Simulation summary

Formula, Space group, Method, Debye temperature from elastic constants [K]
tetragonal ordered CsI₀.₅Br₀.₅, P4/mmm, LDA, 109.3
rhombohedral Ag₂Li₂Cl₃Br, R3m, PBEsol, 198.5
WMoGe2Si2, Cmmm, PBE, 561.7
monoclinic ZnSiS₃, Cc, PBEsol, 343.0
cubic potassium rubidium hafnium chloride (KRbHfCl₆), F4̄3m, PBE, 140.2
tetragonal ordered HgSe₀.₅S₀.₅, P4̄m2, PET-MAD-S 1.6 (machine-learned potential), 146.1
orthorhombic ordered In₀.₇₅Ga₀.₂₅Sb, Amm2, PBEsol, 200.7
monoclinic Al₂Ga₃AsSb₄, Cm, SevenNet-0 (machine-learned potential), 212.5